Calculated properties

PET-MAD-S 1.6 (machine-learned potential) predicts that a neutral P-on-In antisite (site 4 of 4) in In8P5As2Sb (Amm2) (32-atom cell, from the pure elements) has a formation energy of 2.71 eV.

PBEsol predicts that the point defect In_Mg in MgZrRh (P4/nmm, No. 129) (site fraction 1/18) has a density of states within about 0.4 eV of the Fermi level of 0.587 states/eV per atom.

HSE06 predicts that the (010) surface plane of NbPdSi (Pnma, No. 62) (3.7 Å thick layer) has a calculated band gap of 0.00 eV.

r2SCAN+rVV10 predicts that the (110) surface plane of Ta3MnRu2 (P4/mmm, No. 123) (6.4 Å thick layer) has a work function of 4.77 eV.

MS1 predicts that As substituting for Ti in BaTiO3 (Amm2) (1 in 6) has a largest spin moment on one atom of 0.261 μB.

r2SCAN gives the point defect Se_Te (site 3 of 4) in CdHg5S2Te4 (P3m1, No. 156) (site fraction 1/12) a substitution energy of -0.23 eV.

PBEsol gives Rb3K3Pd3SiC5 (P31m, No. 157) (close dopant pair) a calculated widest gap near the Fermi level of 1.000 eV and a calculated gap between filled and empty levels of 1.000 eV.

vdW-DF3-opt2 gives ordered In0.25Al0.75N (Cmmm, No. 65) a calculated widest gap near the Fermi level of 2.887 eV and a calculated gap between filled and empty levels of 2.887 eV.

LDA gives the point defect V_Sb (q = 0) in Al3AsSb2 (I-4m2, No. 119) (54-atom cell, μi = μi(pure element)) (remark: doubtful: it includes the strain energy of another functional's geometry) a formation energy of 3.56 eV.

WC gives the point defect C_i (q = 0) in ScHf3Zn8 (P3m1, No. 156) (periodic cell with 36 atoms) a density of states within about 0.4 eV of the Fermi level of 0.745 states/eV per atom.

r2SCAN+D3(BJ)-ATM predicts that the point defect V_P (q = 0) (site 1 of 2) in ordered Sn0.5Ge0.5InP2 (Fmm2, No. 42) (32-atom cell, μi = μi(pure element)) (remark: doubtful) has a formation energy of 0.43 eV.

MS1 predicts that the point defect Al_i (q = 0) in Ga4Al3As7 (Imm2, No. 44) (periodic cell with 28 atoms) (remark: doubtful) has a net spin moment of the cell of 0.375 μB and a largest spin moment on one atom of 0.050 μB.

PBEsol predicts that the (100) surface plane of VAu3 (P4/nmm, No. 129) (7.8 Å thick layer) has a surface energy of 1.45 J/m2.

r2SCAN predicts that the point defect Ni_Zr (q = 0) in ordered Hf0.5Zr0.5Ni2 (F-43m, No. 216) (periodic cell with 24 atoms) has a density of states within about 0.4 eV of the Fermi level of 0.778 states/eV per atom.

r2SCAN gives FeOs3In12 (Amm2, No. 38) a mean electron effective mass of 0.86 m_e.

HISS gives the (010) surface plane of Ca2AlNbO6 (P2_1/c, No. 14) (10.8 Å thick layer) a calculated smallest direct gap of 5.181 eV.

PBEsol+DMFT predicts that the point defect Ta_Ti in Ti2CoPd (P4/mmm, No. 123) (site fraction 1/16) has a largest lasting moment of a d shell in the paramagnet of 0.401 μB and a largest instantaneous moment of a d shell of 1.659 μB.

HSE06 predicts that the point defect Sb_Sn (next to 4 Ag, 2 Cu and 8 Ni) in Ni8AgCu3Sn4 (P4/mmm, No. 123) (site fraction 1/8) has a density of states within about 0.4 eV of the Fermi level of 0.352 states/eV per atom.

r2SCAN predicts that Si substituting for Ge in Zr4AuGe (P4/mcc) (1 in 4) has a density of states within about 0.4 eV of the Fermi level of 0.896 states/eV per atom.

r2SCAN-L predicts that the (001) surface plane of SrNi2In2 (C2/m, No. 12) (9.6 Å thick layer) (remark: doubtful) has a density of states within about 0.2 eV of the Fermi level of 0.773 states/eV per atom.

WC predicts that the (111) surface of L12 AgCu3 (Pm-3m) (8.6 Å film) (remark: doubtful: it includes the strain energy of another functional's geometry) has a surface energy of 1.34 J/m2.

HSE06 predicts that the point defect Cd_Sc (site 3 of 3) in Sc5AlN6 (P-3m1, No. 164) (site fraction 1/20) (remark: doubtful: it includes the strain energy of another functional's geometry) has a substitution energy of 7.42 eV.

PET-OMat-S (machine-learned potential) gives the point defect Sb_In (q = 0) (site 5 of 6) in In6P4AsSb (P3m1, No. 156) (36-atom cell, μi = μi(pure element)) a formation energy of 1.59 eV.

AM05 predicts that the point defect Te_Ag in orthorhombic AgCNS (Pnnm, No. 58) (site fraction 1/8) has a net spin moment of the cell of 0.967 μB and a largest spin moment on one atom of 0.223 μB.